First-principles data

| Crystal | System | Functional | Remark | Result |
|---|---|---|---|---|
| dissociation of adsorbed Al(C$_2$H$_5$)$_3$ into adsorbed Al(C$_2$H$_5$)$_2$ and C$_2$H$_5$ on I-precovered, Al-terminated θ-CuAl$_2$(001) (6.2 I/nm²) | in-plane cell area 1.46 nm² | harmonic transition-state theory on optB88-vdW//rev-vdW-DF2 | the same calculation in rev-vdW-DF2 missed its lab check on clean surfaces' barriers; may be too fast, as any rise to the separated fragments isn't counted | log₁₀ of the forward rate constant k$_f$ (s⁻¹) at 200 °C -3.1; log₁₀ of the forward rate constant k$_f$ (s⁻¹) at 300 °C -0.7; log₁₀ of the forward rate constant k$_f$ (s⁻¹) at 400 °C 1.0; log10 of the reactive sticking probability at 300 °C, assuming no blocking by the layer -11.6 |
| the reaction Si2Cl6* → 2 SiCl3* on Ni/Si-terminated NiSi(111) precovered with 6.9 CO per nm² | 1.16 nm² cell | harmonic transition-state theory on rev-vdW-DF2 | this method missed its lab check on clean surfaces' barriers; the surface itself rearranges; only an estimate, as no saddle converged; may be too fast, as any rise to the separated fragments isn't counted | log₁₀ of the forward rate constant k$_f$ (s⁻¹) at 200 °C -14.8; log₁₀ of the forward rate constant k$_f$ (s⁻¹) at 300 °C -10.1; log₁₀ of the forward rate constant k$_f$ (s⁻¹) at 400 °C -6.8; log10 of the reactive sticking probability at 300 °C, assuming no blocking by the layer -22.5 |
| the reaction SiH3CH3* → SiH2CH3* + H* on Si-terminated tetragonal MoSi2(112) precovered with 12.1 O per nm² | 1.24 nm² cell | harmonic transition-state theory on rev-vdW-DF2 | this method missed its lab check on clean surfaces' barriers; the surface itself rearranges; the layer has a lower arrangement that the search missed; may include a further rebuilding of the surface | log₁₀ of the forward rate constant k$_f$ (s⁻¹) at 200 °C -1.7; log₁₀ of the forward rate constant k$_f$ (s⁻¹) at 300 °C 0.8; log₁₀ of the forward rate constant k$_f$ (s⁻¹) at 400 °C 2.6; 300 °C reverse rate constant per site at unit coverages, log10(k/s⁻¹) 1.3 |
| the reaction MoCl5* + H* → MoCl4* + HCl* on Mo(321) precovered with 10.8 H per nm² | 1.11 nm² cell | harmonic transition-state theory on RPBE//rev-vdW-DF2 | it may split as it lands; the barrier may be far too high, as the path may not begin at the reactant's lowest pose; the layer rearranges into a higher form than its reference, and a lower one may exist; the path's real top is probably higher; only an estimate, as no saddle converged; may be too fast, as any rise to the separated fragments isn't counted | log₁₀(k$_1$/s⁻¹), forward step, per site with θ = 1 for each adsorbed reactant, T = 200 °C -3.1; log₁₀(k$_1$/s⁻¹), forward step, per site with θ = 1 for each adsorbed reactant, T = 300 °C 0.3; log₁₀(k$_1$/s⁻¹), forward step, per site with θ = 1 for each adsorbed reactant, T = 400 °C 2.7 |
| reaction Ru(CH2CHCHCH2)(PhEt)* → Ru(CH2CHCHCH)(PhEt)* + H* on Ru(10-15) precovered with 5.9 NH per nm² | 1.69 nm² cell, PhEt: ethylbenzene | harmonic transition-state theory on r²SCAN+rVV10//rev-vdW-DF2 | the same calculation in rev-vdW-DF2 missed its lab check on clean surfaces' barriers; the layer rearranges into a higher form than its reference, and a lower one may exist; the search may have missed a lower arrangement of the layer; may be too fast, as any rise to the separated fragments isn't counted | log₁₀ of the forward rate constant k$_f$ (s⁻¹) at 200 °C 6.1; log₁₀ of the forward rate constant k$_f$ (s⁻¹) at 300 °C 7.3; log₁₀ of the forward rate constant k$_f$ (s⁻¹) at 400 °C 8.1; log10 of the reactive sticking probability at 300 °C, assuming no blocking by the layer 0.0 |
| N$_2$H$_4$* → 2 NH$_2$* on acac-precovered Rh(211) (1.7 acac/nm²) | 1.78 nm² cell, acac: acetylacetonate | harmonic transition-state theory on r²SCAN+rVV10//rev-vdW-DF2 | the same calculation in rev-vdW-DF2 missed its lab check on clean surfaces' barriers; the slab's lower magnetic state isn't used | log₁₀ of the forward rate constant k$_f$ (s⁻¹) at 200 °C 8.9; log₁₀ of the forward rate constant k$_f$ (s⁻¹) at 300 °C 9.8; log₁₀ of the forward rate constant k$_f$ (s⁻¹) at 400 °C 10.5; 300 °C reverse rate constant per site at unit coverages, log10(k/s⁻¹) -9.5 |
| elementary step Ru(C$_2$H$_5$)Cl(CO)$_3$* → Ru(C$_2$H$_4$)Cl(CO)$_3$* + H* at the Al/Ru-terminated (110) surface of RuAl | - | harmonic transition-state theory on r²SCAN+rVV10//rev-vdW-DF2 | the same calculation in rev-vdW-DF2 missed its lab check on barriers; a ligand is bound by another atom than usual; the slab's lower magnetic state isn't used | log₁₀ of the forward rate constant k$_f$ (s⁻¹) at 200 °C -1.9; log₁₀ of the forward rate constant k$_f$ (s⁻¹) at 300 °C 0.5; log₁₀ of the forward rate constant k$_f$ (s⁻¹) at 400 °C 2.2; 300 °C reverse rate constant per site at unit coverages, log10(k/s⁻¹) -4.2 |
| HF(ads) → F(ads) + H(ads) on TaSi$_2$(10$\bar{1}$2) (Si termination) with 19.6 F nm⁻² preadsorbed | in-plane cell area 1.53 nm² | harmonic transition-state theory on r²SCAN+rVV10//rev-vdW-DF2 | the same calculation in rev-vdW-DF2 missed its lab check on clean surfaces' barriers; the surface itself rearranges; the layer rearranges into a lower form than its reference; the layer has a lower arrangement that the search missed; counts from the reactant's rearranged layer; the top may be too high, as its layer is in a higher form than the reactant's; may include a further rebuilding of the surface; a lower path, on which other bonds change too, may exist | log₁₀ of the forward rate constant k$_f$ (s⁻¹) at 200 °C -12.4; log₁₀ of the forward rate constant k$_f$ (s⁻¹) at 300 °C -8.0; log₁₀ of the forward rate constant k$_f$ (s⁻¹) at 400 °C -4.9 |
| the reaction SiH3SiH2* → SiH3* + SiH2* on Si-terminated Mo3Si(110) precovered with 14.8 Si per nm² | 1.35 nm² cell | harmonic transition-state theory on r²SCAN+rVV10//rev-vdW-DF2 | the same calculation in rev-vdW-DF2 missed its lab check on clean surfaces' barriers; the layer has a lower arrangement that the search missed | log₁₀ of the forward rate constant k$_f$ (s⁻¹) at 200 °C 2.4; log₁₀ of the forward rate constant k$_f$ (s⁻¹) at 300 °C 4.1; log₁₀ of the forward rate constant k$_f$ (s⁻¹) at 400 °C 5.3 |
| reaction Cu(hfac)2* + O* → Cu(hfac)* + CF3C(O)2CHC(CF3)O* on Cu(111) | hfac: hexafluoroacetylacetonate | harmonic transition-state theory on rev-vdW-DF2 | this method missed its lab check on barriers; only an estimate, as no saddle converged | log₁₀(k$_1$/s⁻¹), forward step, per site with θ = 1 for each adsorbed reactant, T = 200 °C 3.8; log₁₀(k$_1$/s⁻¹), forward step, per site with θ = 1 for each adsorbed reactant, T = 300 °C 5.2; log₁₀(k$_1$/s⁻¹), forward step, per site with θ = 1 for each adsorbed reactant, T = 400 °C 6.2; 300 °C reverse rate constant per site at unit coverages, log10(k/s⁻¹) 5.9 |
| H stripping from SiHOC(CH$_3$)(CHC(CH$_3$)(O))* to SiOC(CH$_3$)(CHC(CH$_3$)(O))* + H* on ScSi(010) with Sc/Si termination (axes c < a < b) | - | harmonic transition-state theory on RPBE//rev-vdW-DF2 | the barrier may be too low, as DFT didn't follow the whole path | log₁₀ of the forward rate constant k$_f$ (s⁻¹) at 200 °C 5.4; log₁₀ of the forward rate constant k$_f$ (s⁻¹) at 300 °C 6.8; log₁₀ of the forward rate constant k$_f$ (s⁻¹) at 400 °C 7.8; 300 °C reverse rate constant per site at unit coverages, log10(k/s⁻¹) 5.9 |
| dissociation of adsorbed CH$_3$OH into adsorbed CH$_2$OH and H on CO-precovered Ir(111) (3.9 CO per nm²) | in-plane cell area 1.03 nm² | harmonic transition-state theory on rev-vdW-DF2 | this method missed its lab check on clean surfaces' barriers | log₁₀ of the forward rate constant k$_f$ (s⁻¹) at 200 °C 4.6; log₁₀ of the forward rate constant k$_f$ (s⁻¹) at 300 °C 6.0; log₁₀ of the forward rate constant k$_f$ (s⁻¹) at 400 °C 6.9; 300 °C reverse rate constant per site at unit coverages, log10(k/s⁻¹) 5.5 |
| elementary step AlH(CH$_3$)$_2$* → AlH(CH$_3$)* + CH$_3$* on NiAl(110) (Al/Ni termination) precovered with 3.2 CH$_2$CHCH$_2$ per nm² | in-plane cell area 0.94 nm² | harmonic transition-state theory on r²SCAN+rVV10//rev-vdW-DF2 | the same calculation in rev-vdW-DF2 missed its lab check on clean surfaces' barriers; the saddle has no imaginary mode on a rigid slab | log₁₀ of the forward rate constant k$_f$ (s⁻¹) at 200 °C 8.5; log₁₀ of the forward rate constant k$_f$ (s⁻¹) at 300 °C 9.3; log₁₀ of the forward rate constant k$_f$ (s⁻¹) at 400 °C 9.8; 300 °C reverse rate constant per site at unit coverages, log10(k/s⁻¹) 8.9; log10 of the reactive sticking probability at 300 °C, assuming no blocking by the layer 0.0 |
| reaction W((CH3)3CN)* → W(CH3C(CH2)(CH3)N)* + H* on W(110) | - | harmonic transition-state theory on r²SCAN+rVV10//rev-vdW-DF2 | the same calculation in rev-vdW-DF2 missed its lab check on barriers; a bond is so stretched that an adsorbate may be little more than its pieces; a ligand is bound by another atom than usual; the barrier may be too low, as DFT didn't follow the whole path | log₁₀ of the forward rate constant k$_f$ (s⁻¹) at 200 °C 6.3; log₁₀ of the forward rate constant k$_f$ (s⁻¹) at 300 °C 7.4; log₁₀ of the forward rate constant k$_f$ (s⁻¹) at 400 °C 8.2 |
| reaction NiCp(NO)* → Ni(cyclo[CCHCHCHCH])(NO)* + H* on Ni-terminated δ-Ni2Si(100) (axes b < a < c) precovered with 13.4 Si per nm² | in-plane cell area 1.05 nm² | harmonic transition-state theory on rev-vdW-DF2 | this method missed its lab check on clean surfaces' barriers; an adsorbed state may be short-lived; the surface itself rearranges; may be too fast, as any rise to the separated fragments isn't counted | log₁₀ of the forward rate constant k$_f$ (s⁻¹) at 200 °C -4.8; log₁₀ of the forward rate constant k$_f$ (s⁻¹) at 300 °C -1.8; log₁₀ of the forward rate constant k$_f$ (s⁻¹) at 400 °C 0.3 |
| elementary step SiH$_2$Br$_2$* → SiH$_2$Br* + Br* on the Si-terminated (210) surface of HfSi (cell with b < c < a) | - | harmonic transition-state theory on optB88-vdW//rev-vdW-DF2 | the same calculation in rev-vdW-DF2 missed its lab check on barriers; it probably has a faster way to split | log₁₀ of the forward rate constant k$_f$ (s⁻¹) at 200 °C 9.6; log₁₀ of the forward rate constant k$_f$ (s⁻¹) at 300 °C 10.1; log₁₀ of the forward rate constant k$_f$ (s⁻¹) at 400 °C 10.4; 300 °C reverse rate constant per site at unit coverages, log10(k/s⁻¹) 4.7; reactive sticking coefficient at 300 °C (log10) 0.0 |